DFT results

According to LDA, a sheet of CBiO3 (R-3m) (1 layer) has a cleavage energy of 0.3 J/m2. At the HSE level, O replacing N (O_N) (site 2 of 3) in hexagonal Nb₃CN₂ (P-6m2, No. 187) (1 in 16) (remark: doubtful: it includes the strain energy of another functional's geometry) shows a substitution energy E_sub of -1.9 eV.